DFT results

formula	symmetry	functional	remark	net magnetic moment [μB/atom]
HgPb2Sb2	R-3m	vdW-DF3-opt2	-	0.00
Ta2WRe intermetallic	Fm-3m, #225	r2SCAN	-	0.00
rubidium lanthanum niobium oxide (Rb2LaNb2O7)	Cmcm, #63	r2SCAN	-	0.00
Cd4Te2SeS	I-42m, #121	r2SCAN+rVV10	-	0.00
Ti3MoGa2	P-3m1	r2SCAN	-	0.00
LiSbTeO6	P-31c, #163	r2SCAN	-	0.00
GdZnAl intermetallic	P63/mmc, #194	r2SCAN	-	2.53
Nb2CuAl3	R-3m	r2SCAN+rVV10	-	0.00
strontium iron molybdenum oxide (Sr3Fe2MoO9)	P21/c, #14	r2SCAN+U	-	0.00
CdAlBiTe	Pmn21	r2SCAN+rVV10	-	0.00
ruthenium tantalum oxide (RuTaO4)	C2/m, #12	r2SCAN	the magnetic order is undecided	0.00
ZrCoBe intermetallic	Cmcm, #63	r2SCAN	-	0.00